{"compound": "Fe3PtNi2", "space_group": "C2/m", "system": "(100) face, 15.3 Å film", "method": "PBEsol", "average nearest-neighbour interatomic distance [Å]": 2.457, "separation of the film's two opposite outermost atomic planes [Å]": 13.83, "shortest interatomic distance d_min [Å]": 2.362}